{"formula": "positive charge carrier (hole) in MgO subjected to +0.7% and 0% strains", "xc": "HSE with exact exchange tuned to Koopmans' condition for each design", "hopping energy barrier ΔE_hop [eV]": 0.0963, "energy left behind after the hole's departure [eV]": 0.000}